| crystal | system | functional | remark | energy relative to the polar orthorhombic Pca2_1 phase [meV per formula unit] |
|---|---|---|---|---|
| Ba-doped, O-deficient tetragonal Hf$_{0.5}$Zr$_{0.5}$O$_{2}$ (P42/nmc) with Ba on 9.38% of cation sites and compensating vacancies on 4.69% of O sites | fully relaxed, single Zr$_{15}$Hf$_{14}$Ba$_{3}$O$_{61}$ SQS | DFT (PBEsol) | the same calculation in r2SCAN+rVV10 missed its lab check; a more distorted form of the stress-free polar phase is lower; the tetragonal cell is distorted, and is tetragonal only on average | -43.9 |
| antipolar orthorhombic Pbca ZrO$_{2}$ with a titanium cation fraction of 6.25% | fully relaxed, single Zr$_{30}$Ti$_{2}$O$_{64}$ SQS | r²SCAN+rVV10 | not checked against measurements | -10.3 |
| monoclinic (P21/c) Hf0.5Zr0.5O2 with Dy on 12.5% of the cation sites and compensating vacancies on 3.12% of the O sites | stress-free, one quasi-random Hf14Zr14Dy4O62 cell | r²SCAN+rVV10 | not checked against measurements | -13.2 |
| o-Hf$_{0.75}$Zr$_{0.25}$O$_{2}$ (Pbcn) | fully relaxed, single Hf$_{24}$Zr$_{8}$O$_{64}$ SQS | r²SCAN+rVV10 | not checked against measurements | 77.3 |